Sc-doped antipolar orthorhombic Pbca Hf0.5Zr0.5O2 with 12.5% Sc on the cation sites and 3.12% charge-compensating O vacancies on the O sites, in-plane lattice fixed to the polar phase's (001) plane at +2% biaxial strain, most stable orientation of this phase, one Hf14Zr14Sc4O62 special quasirandom structure | r²SCAN+rVV10 | effective coordination number around Sc: 6.3 | mean bond distance of Sc to its bonded neighbours: 2.153 Å | effective coordination number around Hf: 6.7 | mean bond distance of Hf to its bonded neighbours: 2.138 Å | effective coordination number around Zr: 6.5 | mean bond distance of Zr to its bonded neighbours: 2.145 Å